First-principles data

* ordered CdS$_{0.8}$Se$_{0.2}$ (space group Cm): Stillinger-Weber (force field) lowest zone-center optical phonon frequency (negative if imaginary) 88.28 cm-1
* Cu$_{2}$PtNi (space group Pmmm): r²SCAN (remark: doubtful: the average over energy may be far from the value at the Fermi level itself, and can even change the other way) density of states within about 0.2 eV of the Fermi energy 1.130 states/eV per atom